DFT results

crystal  theory  remark  change in threshold voltage [V]  thickness increment Δt [Å]  per-cation energy referenced to the corresponding crystalline oxide [eV]
a-SiO2/mostly crystalline HfO2 interface with a 75/25 B/Pm mixed-oxide layer  DFT-r2SCAN  a learned potential made the glass  -0.311  2.228  -0.064
a-SiO2/mostly crystalline HfO2 interface with a 50/50 In/Sr mixed-oxide layer  DFT-r2SCAN  a learned potential made the glass  -0.814  2.418  -0.475
a-SiO2/mostly crystalline HfO2 interface with a 75/25 Ge/Ti mixed-oxide layer  DFT-r2SCAN  a learned potential made the glass  -0.030  2.646  0.326
amorphous SiO2/largely crystalline HfO2 with an oxide layer of 75% Ca and 25% Sn  DFT-r2SCAN  a learned potential made the glass  -0.666  2.219  -0.311
a-SiO2/mostly crystalline HfO2 interface with a 75/25 Dy/Sr mixed-oxide layer  DFT-r2SCAN  a learned potential made the glass  -0.654  2.534  -0.323
a-SiO2/mostly crystalline HfO2 interface with a 50/50 Nb/Sc mixed-oxide layer  DFT-r2SCAN  a learned potential made the glass  -0.100  2.746  0.132
SiO2(amorphous)/HfO2(largely crystalline) with a layer of MgO_x  DFT-r2SCAN  a learned potential made the glass  -0.404  1.498  0.069